Computed values

Crystal	Case	Theory	Wiberg bond order (WBO) of the tin–oxygen bond to the leaving group	Partial charge on the central Sn from IAO population analysis [e]	net atomic charge of the leaving O from IAO population analysis [e]
INT2 for Sn–O bond cleavage in Sn(OH)3-OSn(OH)3 (SnO2 cluster model) by aqueous HF2⁻	6 further explicit waters, etchant at 1 mol/L, a path on which the metal first binds the new group; at this point: with the bond whole and a new group other than water on the metal	ωB97M-V/SMD//B3LYP-D4	0.39	2.01	-0.87
second transition state in the aqueous cleavage of the Sn-O bond of SnF3-OSi(OH)3 (a cluster model of a silicate of Sn) by H2O2 (keeping its O-O bond)	3 further explicit waters, etchant at 1 mol/L, a path on which the metal first binds the new group; at this point: 2 H transfers	ωB97M-V/SMD//B3LYP-D4	0.39	2.08	-0.93